* trigonal NaCuCdS2 (P3m1): r²SCAN calculated direct band gap 0.44 eV
* cubic K2LiIrO6 (Fm-3m): GGA-PBE calculated direct band gap 0.23 eV